Simulation summary

HSE06 ΔSCF on r2SCAN+rVV10 geometries predicts that a surface Si atom (bonded to 3 Si; 2.7 Å below the adsorbate-free surface's top heavy atom; one of 2 alike) beside intact adsorbed CH2 on Si(100)-(2×1) with the dangling bond of every dimer atom saturated by one H (areal coverage of 0.85 per square nanometer) (remark: at best metastable, as a reacted form is lower; a bond of the surface opens; less sure, as electrons probably drifted into a level that the hole pulls down) has a BE(Si 2p3/2) relative to E_vac of the surface prior to adsorption (single-line experimental calibration) of 103.49 eV and a binding energy offset of the silicon 2p3/2 photoemission peak from the substrate's own peak of -0.42 eV.